Within PBEsol at r2SCAN's lattice, Ag replacing Zn adjacent to Si replacing Zn (Ag_Zn–Si_Zn) in wurtzite ZnO in #186 (C1-symmetric defect with net charge +2) is found to have a mean distance from Si to 4 O neighbours (for the defect's Si) of 1.672 Å. Within RPBE at r2SCAN's lattice, Ga on In's site next to Si on In's site in bixbyite In2O3 in Ia-3 (charge +1, C1 symmetry) is found to have a mean distance from Si to 4 O neighbours (for the defect's Si) of 1.707 Å.